First-principles data

rhenium gallium carbide (Re₂GaC) in #187 was studied in LDA (remark: doubtful: it includes the strain energy of another functional's geometry), where its formation energy equals 0.1 eV/atom.
magnesium cadmium telluride (MgCd₃Te₄) in #11 was studied in MACE-MPA-0 (machine-learned potential), where its formation energy equals -0.4 eV/atom.